BaAgSe2O6 (space group C2/c, monoclinic) was studied in r2SCAN, where its net moment equals 0.00 μB/atom. Within r2SCAN, InCu2La2 (space group Pbam, orthorhombic) is found to have a mean Bader basin volume (La) of 23.9 Å³, a mean Bader basin volume (Cu) of 20.7 Å³ and a mean Bader basin volume (In) of 32.6 Å³. Within r2SCAN, AgPd4Y (space group F-43m, cubic) is found to have a states at the Fermi level of 0.76 per eV per atom. GaYRb2Br6 (space group P2_1/c, monoclinic) was studied in r2SCAN+rVV10 shifted to the HSE06 gap, where its refractive index at long wavelengths equals 1.87, its electronic permittivity equals 3.49, its refractive index at 589 nm equals 1.93, its birefringence at long wavelengths equals 0.019, its birefringence at 589 nm equals 0.021 and its Abbe number equals 19. ordered Mg1.5Zn1.5Au (space group Cmcm, orthorhombic) was studied in r2SCAN, where its states at the Fermi level per eV per atom of its element (Au 5d) equals 0.047 and its states at the Fermi level per eV per atom of its element (Zn 3d) equals 0.005. PtTiSi (space group F-43m, cubic) was studied in r2SCAN, where its mean electron mass equals 0.59 m_e. Ti3Te2Se2 (space group C2/m, monoclinic) was studied in r2SCAN, where its nearest neighbours (Ti–Se) equals 2.53 Å and its nearest neighbours (Ti–Te) equals 2.82 Å. Al4Mo2Y (space group I4/mmm, tetragonal) was studied in r2SCAN, where its unscreened plasma energy of free electrons equals 3.59 eV, its least unscreened plasma energy over polarisations equals 3.39 eV, its lowest plasmon equals 16.96 eV, its sunlight absorbed by an opaque piece equals 46 %, its daylight through a 10 nm film equals 29 % and its width of hyperbolic range equals 0.00 eV. Within r2SCAN+rVV10, Rb2GeCl6 (space group Fm-3m, cubic) is found to have a mean Bader basin volume (Rb) of 26.3 Å³, a mean Bader basin volume (Ge) of 8.8 Å³ and a mean Bader basin volume (Cl) of 29.2 Å³. Cu4Er3Si4 (space group Immm, orthorhombic) was studied in r2SCAN, where its interband ε2 (3 eV) equals 17 and its interband ε2 (5 eV) equals 9.8. NiRhSn4 (space group P4/mmm) was studied in r2SCAN, where its shear modulus equals 39.5 GPa, its Young's modulus equals 105 GPa, its Poisson ratio equals 0.33, its density equals 8.54 g/cm³, its hydrostatic bulk modulus equals 103 GPa and its universal anisotropy index equals 0.04. Within r2SCAN, Ti4N (space group Cmmm) is found to have a mean Bader basin volume (Ti) of 15.3 Å³ and a mean Bader basin volume (N) of 11.5 Å³. GaCu3F8 (space group P2_1, monoclinic) was studied in r2SCAN+U, where its mean Bader charge (Cu) equals 1.25 e, its mean Bader charge (Ga) equals 2.19 e and its mean Bader charge (F) equals -0.74 e. NiCoB (space group Fdd2, orthorhombic) was studied in r2SCAN, where its states at the Fermi level equals 0.60 per eV per atom. Zn2La3Ge4 (space group C2/m, monoclinic) was studied in r2SCAN, where its mean Bader charge (La) equals 1.41 e, its mean Bader charge (Zn) equals -0.01 e and its mean Bader charge (Ge) equals -1.05 e. Within r2SCAN, RuTi4Hf (space group C2/m, monoclinic) is found to have a permittivity at 633 nm (ε1) of 6.0 and a permittivity at 633 nm (ε2) of 27. FeTlCl5 (space group P-1, triclinic) was studied in r2SCAN+U+rVV10, where its net moment equals 0.00 μB/atom. Within r2SCAN+U, Cu3PbRb4F12 (space group Im-3m, cubic) is found to have an energy above hull of 45 meV/atom, a density of 5.20 g/cm³ and a formation energy with spin-orbit coupling of -2.425 eV/atom. Within r2SCAN, half-Heusler PtScSb is found to have an elastic constant (C11) of 191 GPa, an elastic constant (C12) of 90.8 GPa and an elastic constant (C44) of 68.5 GPa. Zn2MgAs2 (space group P-3m1, trigonal) was studied in r2SCAN, where its elastic constant (C11) equals 139 GPa, its elastic constant (C12) equals 49.1 GPa, its elastic constant (C13) equals 30.9 GPa, its elastic constant (C33) equals 131 GPa, its elastic constant (C44) equals 24.2 GPa and its elastic constant (C14) equals -6.2 GPa. Within r2SCAN, SnZr2GeTe2 (space group P-4m2, tetragonal) is found to have a volume of 23.2 Å³/atom. MgPd8Ga2 (space group C2/m) was studied in r2SCAN, where its plasma frequency equals 4.62 eV, its rms Fermi velocity equals 5.74 ×10⁵ m/s, its resistivity times mean free path equals 14.4 ×10⁻¹⁶ Ω m², its lowest plasma frequency equals 4.18 eV, its highest plasma frequency equals 5.11 eV and its resistivity times mean free path along best axis equals 12.4 ×10⁻¹⁶ Ω m². Ca3Cu9Al2 (space group Immm) was studied in r2SCAN, where its interband ε2 (0.5 eV) equals 98, its interband ε2 (0.75 eV) equals 50, its interband ε2 (1 eV) equals 29, its interband ε2 (1.25 eV) equals 19, its interband ε2 (1.5 eV) equals 12 and its interband ε2 (2 eV) equals 8.6. CoSc6Sb2 (space group P-62m, hexagonal) was studied in r2SCAN, where its mean Bader charge (Sc) equals 1.29 e, its mean Bader charge (Co) equals -3.35 e and its mean Bader charge (Sb) equals -2.19 e.